We ran r²SCAN+U on Ca₂MnO₅Zn (Cmc2₁) and found that its bandgap pressure coefficient αP is -3.6 meV/GPa, its calculated derivative of the band gap with respect to ln V is 0.36 eV, its calculated direct band gap deformation potential ∂Eg,dir/∂ln V is 0.43 eV, its d(log moment)/d(log volume) is 0.41 and its B is 99.1 GPa.